{"formula": "gas-phase silyl group transfer between RuF₅ and SiH₄ producing Ru(SiH₃)F₄ and HF", "xc": "ωB97X-D3(BJ)", "H-F distance (new bond in the second product) [Å]": 0.93, "H-F Mayer bond order (new bond in the second product)": 0.97}
{"formula": "bond-breaking step that turns adsorbed C₂H₅ into adsorbed CH₃CH plus hydrogen adatom on Al/Ni-terminated NiAl(110)", "xc": "rev-vdW-DF2", "remark": "not checked against measurements", "reaction energy (each species adsorbed separately) [eV]": 0.35}
{"formula": "zincblende InSb", "sg": "F4̄3m", "case": "Na in an interstitial position", "xc": "HSE06 + a hydrogenic model with r2SCAN's band mass", "remark": "an unsure finite-size correction; a lower state may be missing; spin-orbit coupling matters here, and is left out; this method missed its lab check", "transition level above valence band (+1/0) [eV]": 0.36, "transition level below conduction band (+1/0) [eV]": 0.00}
{"formula": "H abstraction from adsorbed cyclo[CH₂CH₂CH₂CH₂CH] giving adsorbed cyclo[CH₂CH₂CH₂CHCH] and adsorbed H on Ru/Si-terminated CsCl-type RuSi(110)", "xc": "RPBE//rev-vdW-DF2", "activation barrier from the adsorbed reactant [eV]": 0.79}